{"compound": "gallium nitride GaN", "system": "S atom occupying a N lattice site, charge +1, atom: N with 4 Ga at 1.91 to 1.96 Å, 3.3 Å from the defect", "method": "DFT-r2SCAN", "net Bader charge on N in the ground state [e]": -1.60, "N Bader charge variation ΔQ with respect to the perfect lattice [e]": 0.01}
{"compound": "gaseous GaH3(NH3)⁺", "system": "doublet, in loosely held pieces, cation of: amminetrihydridogallium", "method": "ωB97X-D3(BJ)", "vibrational zero-point energy [eV]": 1.665, "min. harmonic vib. freq. [cm⁻¹]": 39, "maximum harmonic vibrational wavenumber [cm⁻¹]": 3535}